{"formula": "gas-phase dissociative electron attachment e⁻ + LaCp2(SH) → LaCp(SH)⁻ + Cp", "xc": "B2GP-PLYP-D3(BJ)//ωB97X-D3(BJ)", "remark": "not checked against measurements", "0 K thermochemical limit for the reaction [eV]": 3.84}
{"formula": "Cl⁺ + SbCl₂(thf) + 2 e⁻ channel of gas-phase electron-impact ionization of SbCl₃(thf)", "case": "thf: tetrahydrofuran", "xc": "PBE0-D3(BJ)//ωB97X-D3(BJ)", "remark": "not checked against measurements", "0 K thermochemical limit for the reaction [eV]": 16.39}
{"formula": "ionizing electron–W(CO)₃(PH₃) collision in the gas phase that yields the W(CO)₃ cation, a neutral PH₃ fragment and 2 free electrons", "xc": "CCSD(T)//ωB97X-D3(BJ)", "remark": "not checked against measurements", "0 K thermochemical limit for the reaction [eV]": 9.62}
{"formula": "the gas-phase dissociative ionization e⁻ + CrCpF → CrCp⁺ + F + 2 e⁻", "xc": "CCSD(T)//ωB97X-D3(BJ)", "remark": "not checked against measurements", "0 K thermochemical limit for the reaction [eV]": 12.06}
{"formula": "the gas-phase dissociative ionization e⁻ + SbMe2(SMe) → SbMe2 + SMe⁺ (rearranged) + 2 e⁻", "xc": "r2SCAN-D4//ωB97X-D3(BJ)", "remark": "not checked against measurements", "0 K thermochemical limit for the reaction [eV]": 10.44}
{"formula": "gas-phase dissociative electron attachment e⁻ + MoCl5(OSiMe3) → MoCl5 + OSiMe3⁻", "xc": "r2SCAN-D4//ωB97X-D3(BJ)", "remark": "not checked against measurements", "0 K thermochemical limit for the reaction [eV]": -0.01}
{"formula": "the gas-phase dissociative electron attachment e⁻ + TaCl3(OiPr)2 → TaCl2(OiPr)2 + Cl⁻", "xc": "ωB97M-V//ωB97X-D3(BJ)", "remark": "not checked against measurements", "0 K thermochemical limit for the reaction [eV]": 0.57}
{"formula": "gas-phase dissociative ionization e⁻ + La(OH)(OEt)2 → La(OH)(OEt) + OEt⁺ (rearranged) + 2 e⁻", "xc": "ωB97M-V//ωB97X-D3(BJ)", "remark": "not checked against measurements", "0 K thermochemical limit for the reaction [eV]": 10.93}
{"formula": "the gas-phase dissociative electron attachment e⁻ + Sb(NCO)3 → Sb(NCO)2⁻ + NCO", "xc": "ωB97M-V//ωB97X-D3(BJ)", "remark": "not checked against measurements", "0 K thermochemical limit for the reaction [eV]": 1.26}
{"formula": "gas-phase dissociative electron attachment e⁻ + MgH(NEt2) → MgH + NEt2⁻", "xc": "ωB97M-V//ωB97X-D3(BJ)", "remark": "not checked against measurements", "0 K thermochemical limit for the reaction [eV]": 2.43}
{"formula": "gas-phase dissociative electron attachment e⁻ + La(OEt)3 → La(OEt)2 + OEt⁻", "xc": "PBE0-D3(BJ)//ωB97X-D3(BJ)", "remark": "not checked against measurements", "0 K thermochemical limit for the reaction [eV]": 2.90}
{"formula": "the gas-phase dissociative electron attachment e⁻ + V(NtBu)I3 → V(NtBu)I2 + I⁻", "xc": "r2SCAN-D4//ωB97X-D3(BJ)", "remark": "not checked against measurements; the double hybrid and the other functionals disagree", "0 K thermochemical limit for the reaction [eV]": -0.53}